Mg7ZnSi4 (space group P-43m) | SevenNet-0 (machine-learned potential) | heat of formation -0.09 eV per atom
MoF3 (space group C2/m) | r2SCAN+rVV10 | heat of formation -2.48 eV per atom
LaLuSbTe (space group R3m) | DFT (r2SCAN) | heat of formation -1.51 eV per atom
PdAu2Sn4 (space group R-3m) | DFT (r2SCAN) | heat of formation -0.19 eV per atom
Ba4SiP (space group P4/mmm) | MACE-MPA-0 (machine-learned potential) | heat of formation -0.55 eV per atom
HfAg (space group Pmma) | r2SCAN+SOC (remark: doubtful: it includes the strain energy of another functional's geometry) | heat of formation 0.11 eV per atom
V2TiMoSi4 (space group Pmm2) | DFT (PBEsol) | heat of formation -0.42 eV per atom
PbGe2Si5 (space group P3m1) | vdW-DF-cx | heat of formation 0.19 eV per atom
Ni6In5Sn (space group R32) | BEEF-vdW | heat of formation -0.06 eV per atom
Ca2Al4SeS7 (space group Pm) | DFT-LDA (remark: doubtful: it includes the strain energy of another functional's geometry) | heat of formation -1.48 eV per atom
Sr2Zn3 (space group P-3m1) | rSCAN (remark: doubtful: it includes the strain energy of another functional's geometry) | heat of formation -0.19 eV per atom
Pb2Sn2MgTe5 (space group R3m) | hybrid DFT (HSE06) | heat of formation -0.47 eV per atom
In3GaAs2NSb (space group Cm) | rVV10 (remark: doubtful: it includes the strain energy of another functional's geometry) | heat of formation 0.08 eV per atom
Au7Si (space group Fm-3m) | hybrid DFT (HSE06) | heat of formation 0.11 eV per atom
discandium carbide (Sc2C) (space group R-3m) | MS0 | heat of formation -0.53 eV per atom
ScRh2PtB (space group P4/mmm) | RPA@r2SCAN | heat of formation -0.79 eV per atom
Ca4TeSI2 (space group P2/m) | PET-OMat-S (machine-learned potential) | heat of formation -1.49 eV per atom
Ba2CdAl2O6 (space group C2/m) | r2SCAN+D3(BJ)-ATM | heat of formation -2.61 eV per atom
Nb2VZn (space group P4/mmm) | PET-OMat-S (machine-learned potential) | heat of formation 0.00 eV per atom
Hf3CO2 (space group I4/mmm) | hybrid DFT (HSE06) (remark: doubtful: it includes the strain energy of another functional's geometry) | heat of formation -1.79 eV per atom
V4CrFe (space group P4/mmm) | PET-OMat-S (machine-learned potential) | heat of formation -0.12 eV per atom
L10 TiGa | hybrid DFT (HSE06) | heat of formation -0.53 eV per atom
Li4SO3H4 (space group Pm) | hybrid DFT (HSE06) | heat of formation -1.37 eV per atom
CuGeNO (space group Pmmn) | MACE-MPA-0 (machine-learned potential) (remark: doubtful: it relaxed to a cell whose proportions differ from the given one's by over 8%) | heat of formation -0.29 eV per atom